Crystal  Symmetry  Case  Method  Result
HfMoCo2Si2  Pmc21  -1.5% biaxial strain in the (001) plane  PET-MAD-S 1.6 (machine-learned potential)  energy relative to the unstrained cell 6.887 meV/atom; mean in-plane stress, positive in tension -5.650 GPa
PdNiGe2  P21/m  ε_biax = +1% in the (001) plane  PET-OMAD-S (machine-learned potential)  energy relative to the unstrained cell 1.658 meV/atom; mean in-plane stress, positive in tension 1.756 GPa
Co2Ni  Cm  under uniaxial strain of +3% in the [001] direction, other dimensions fixed  EAM (force field)  energy relative to the unstrained cell 8.098 meV/atom; uniaxial stress, positive in tension 6.972 GPa
ordered InP0.4As0.6  Imm2  ε_biax = +1.5% in the (010) plane  DFT-PBEsol  energy relative to the unstrained cell 3.809 meV/atom; mean in-plane stress, positive in tension 1.684 GPa